DFT results

amorphous InGaZnO4 of low density (5.24 g/cm³), Zn atom (neighbours O at 1.89, 1.95, 1.97 and 2.03 Å; nearest metal Ga at 2.88 Å; 3.46 Å from the defect) at an O vacancy (charge +2; the missing O was bonded to 2 Ga and 1 Zn; nearest metals Ga at 2.2 Å, Zn at 2.3 Å, Ga at 2.6 Å, Zn at 3.0 Å and Ga at 3.3 Å) by r²SCAN ΔSCF (remark: not checked against measurements; a learned potential made the glass; the structure isn't a minimum in HSE06; includes a lasting rearrangement of the glass; without the cell's charged background, about 0.2 eV higher per unit of positive charge) => core-level Zn 2p binding-energy shift (relative to its element's mean in the defect-free film) -0.34 eV
gaseous SiBr2, name: dibromosilylene by binary-encounter-Bethe (BEB) theory on Hartree-Fock orbitals with an ωB97M-V threshold (remark: not checked against measurements) => total electron-impact ionization cross section at 70 eV 11.1 Å², total electron-impact ionization cross section at 100 eV 10.3 Å², total electron-impact ionization cross section at 200 eV 7.58 Å², total electron-impact ionization cross section at 500 eV 4.19 Å², total electron-impact ionization cross section at 1000 eV 2.48 Å²
amorphous-phase Ga2O3, H on metal at an O vacancy holding two H (charge +2) by r2SCAN meta-GGA (remark: such values missed their lab check, which had only other elements; a learned potential made the glass) => size of the quadrupole coupling C_Q of ²H (mean over 4 sites) 0.072 MHz, size of the quadrupole coupling C_Q of ²H (lowest of 4 sites) 0.058 MHz, size of the quadrupole coupling C_Q of ²H (highest of 4 sites) 0.086 MHz, scatter (1σ) of the size of the quadrupole coupling C_Q of ²H (over 4 sites) 0.015 MHz
an isolated pair of neutral N and Br atoms, lowest electronic state found, head-on collision, by centre-of-mass energy by scalar-relativistic r²SCAN (remark: not checked against measurements) => distance of closest approach (at 1000 eV) 0.3986 Å, distance of closest approach (at 3000 eV) 0.2519 Å
one Ir atom on suspended single-layer 1H-MoS2 with two adjacent S2 double vacancies, each an empty column by HSE06+rVV10 on r²SCAN+rVV10 geometries (remark: the same calculation in r2SCAN+rVV10 missed its lab check) => binding energy (at its deepest site, against the free atom, positive if bound) 6.02 eV, energy relative to the free atom (at the transition state for passing through) -5.21 eV, energy relative to an adatom on the pristine sheet (at its deepest site) -2.99 eV, energy relative to an adatom on the pristine sheet (at the transition state for passing through) -2.18 eV
gaseous HfH2⁺, doublet, cation of: hafnium dihydride by ωB97X-D3(BJ) => Hf-H distance (center to ligand) 1.786 Å, H-Hf-H angle 104 degrees
isolated system of one neutral chromium atom and one neutral tantalum atom, lowest-energy state found, separate α and β spatial orbitals by scalar-relativistic r²SCAN => expectation value of S² (1.3 Å apart) 0.75, expectation value of S² (1.4 Å apart) 0.75, expectation value of S² (1.5 Å apart) 0.76, expectation value of S² (1.6 Å apart) 0.96, expectation value of S² (1.8 Å apart) 1.62, expectation value of S² (2 Å apart) 2.47
isolated system of one neutral strontium atom and one neutral molybdenum atom, lowest-energy state found, separate α and β spatial orbitals by scalar-relativistic CCSD(T) (remark: unlike r2SCAN's) => net number of unpaired spins (1 Å apart) 0.00, net number of unpaired spins (1.4 Å apart) 2, net number of unpaired spins (1.5 Å apart) 2, net number of unpaired spins (1.6 Å apart) 2, net number of unpaired spins (1.8 Å apart) 2, net number of unpaired spins (2.6 Å apart) 6
gaseous pyrrole by binary-encounter-Bethe (BEB) theory on Hartree-Fock orbitals with an ωB97M-V threshold => peak total electron-impact ionization cross section 10.9 Å²
beta-Si3N4, Sn dopant on a Si site, spin state with total moment 0 μB for defect charge 0 and 1 μB for defect charge -1 by DD-r²SCAN + one-dimensional multiphonon theory with HSE06 coupling (remark: one charge is never the lowest (negative U); near or past the s-wave limit, so it only shows fast capture; such values missed their lab check badly, and real capture can be far faster) => direct multiphonon capture cross-section at 300 K (electron capture at charge 0) 8.8e-14 cm²
gas-phase reaction MoOF4 + B(OH)(OSiH3)2 → MoO(OB(OSiH3)2)F3 + HF, second reactant: a molecular model of boron's hydroxyl; surface modeled: silica by ωB97M-V//ωB97X-D3(BJ) (remark: not checked against measurements; the new group bends back onto the metal, which a surface may not allow) => reaction enthalpy at 298 K 8.0 kJ/mol, Gibbs energy of reaction at 100 °C and 1 bar 20.7 kJ/mol, Gibbs energy of reaction at 200 °C and 1 bar 25.1 kJ/mol, Gibbs energy of reaction at 300 °C and 1 bar 29.4 kJ/mol, Gibbs energy of reaction at 400 °C and 1 bar 33.8 kJ/mol
amorphous phase of In-Ga-Zn-O with 2:1:2 cation stoichiometry, O atom (bonded to 2 In and 1 Ga at 1.81 to 2.10 Å), pristine, quenched model 4 by r2SCAN meta-GGA (remark: such values missed their lab check; a learned potential made the glass) => quadrupole coupling C_Q of ¹⁷O 5.29 MHz, field-gradient asymmetry η 0.47
gas-phase reaction NbBr5 + NH3 → NbBr4(NH2) + HBr by transition-state theory on CCSD(T)//PBE0-D3(BJ) (remark: not checked against measurements; the barrier from the reactants' complex may be much higher) => log10 of the rate per molecule in s⁻¹ under 100 Pa of the co-reactant (200 °C) -1.5, log10 of the rate per molecule in s⁻¹ under 100 Pa of the co-reactant (300 °C) -0.8, log10 of the rate per molecule in s⁻¹ under 100 Pa of the co-reactant (400 °C) -0.4
amorphous Ga-Zn oxide (Ga:Zn = 5:1), O atom (bonded to 2 Ga and 1 Zn; 2.76 Å from the defect) at interstitial H (charge +1; as a hydroxyl; nearest metals Ga at 2.4 Å, Zn at 2.4 Å, Ga at 2.6 Å, Ga at 3.1 Å and Ga at 3.2 Å) by HSE06 on r²SCAN geometries (remark: such values missed their lab check; a learned potential made the glass; the sign means little, as η is near 1) => quadrupole coupling C_Q of ¹⁷O 5.51 MHz
polar o-phase of Hf0.5Zr0.5O2 (Pca2₁), (111) epitaxial film, biaxial strain of -2%, alloy modelled by one Hf16Zr16O64 SQS, spatially uniform switching by oxygen transit through the metal planes, via Pbcm by DFT-LDA (remark: not checked against measurements; the band's highest image may be no saddle) => switching barrier 126.3 meV per formula unit
Si, substitutional Ta dopant, charge -1, spin 1, about Td symmetry, nucleus: Si with 4 Si at 2.34 to 2.36 Å, 3.89 Å from the atom with the most spin, mean of 12 alike by r²SCAN on HSE06 geometries (remark: the isotropic part lacks core polarization) => isotropic ²⁹Si hyperfine coupling a -28.3 MHz, axial ²⁹Si hyperfine coupling b (A∥ = a + 2b) -0.74 MHz
single Zr atom on freestanding 1H-MoS2 monolayer with an S divacancy formed by removing the top and bottom S atoms of one column, at the relaxed adatom position by r²SCAN+rVV10 => Bader charge of Zr 1.34 e, Hirshfeld moment of Zr 0.00 μB, net spin moment 0 μB, shortest Zr-Mo distance 2.68 Å
NH3(a) + O(a) → NH2(a) + OH(a) on NbSi2(10-12) (Si-terminated) by optB88-vdW//rev-vdW-DF2 (remark: not checked against measurements; the surface itself rearranges) => reaction energy (each species adsorbed separately) -0.08 eV
polar orthorhombic (Pca21) Hf0.5Zr0.5O2 with Ca on 3.12% of the cation sites and compensating vacancies on 1.56% of the O sites, stress-free, one quasi-random Zr16Hf15CaO63 cell, single domain, axis 1 the long one and 3 along the polarization as counted from fluorite by r2SCAN meta-GGA (remark: not checked against measurements) => elastic constant C11 357 GPa, elastic constant C22 387 GPa, elastic constant C33 387 GPa, elastic constant C23 128 GPa, elastic constant C13 109 GPa, elastic constant C12 140 GPa
monoclinic (P21/c) ZrO2 with Ce on 6.25% of the cation sites, stress-free, one quasi-random Zr30Ce2O64 cell by DFT-LDA (remark: not checked against measurements) => mean optical permittivity 5.43
the aqueous oxidation of the Si-H bond of Si(SiH3)F2-H (a cluster model of silicon) by H2O2, 3 further explicit waters, etchant at 1 mol/L, multistep oxidation by ωB97M-V/SMD//B3LYP-D4 (remark: this method missed its lab check; the change with temperature is unreliable; probably too high, as this functional overestimates saddles with a long O-O bond) => Gibbs energy barrier at 80 °C (largest rise from the reactants or any minimum reached first) 107.9 kJ/mol, log10 of the Eyring rate per bond in s⁻¹ (80 °C, 1 mol/L of etchant) -3.1
GaNiLu in Pnma, No. 62, structure optimized with r2SCAN, axes chosen so that c > a > b by r²SCAN with spin–orbit coupling + Boltzmann transport with a constant mean free path (remark: not checked against measurements) => transverse orbital magnetoresistance Δρ/ρ (averaged over three axes, with field times mean free path at 100 T nm) 2.9 %, transverse orbital magnetoresistance Δρ/ρ (averaged over three axes, with field times mean free path at 1000 T nm) 59 %, longitudinal orbital magnetoresistance Δρ/ρ (averaged over three axes, with field times mean free path at 100 T nm) 1.1 %, longitudinal orbital magnetoresistance Δρ/ρ (averaged over three axes, with field times mean free path at 1000 T nm) 18 %
rutile cell of 8 TiO2 formula units with 1 Ti replaced with Al and 1 H inserted interstitially, lowest-energy config. found, film: (001), biaxial strain: -2%, SG P1, axes: ideal rutile with a ≤ b by DFT-LDA (remark: not checked against measurements; undoped rutile TiO2 comes out much too soft; includes local shifts around the defects) => mean polar displacement of Ti along a 0.024 Å, mean polar displacement of Ti along b 0.013 Å, mean polar displacement of Ti along c 0.039 Å, ionic polarization from formal charges 7.4 μC/cm²
reaction ZrCl* + H* → Zr* + HCl* on Si-terminated ZrSi2(021) (axes c < a < b) by harmonic transition-state theory on RPBE//rev-vdW-DF2 (remark: probably too high; no saddle, and the path may rise further) => log10 of the forward rate constant in s⁻¹ (200 °C, per site at unit coverages) -15.9, log10 of the forward rate constant in s⁻¹ (300 °C, per site at unit coverages) -10.7, log10 of the forward rate constant in s⁻¹ (400 °C, per site at unit coverages) -7.0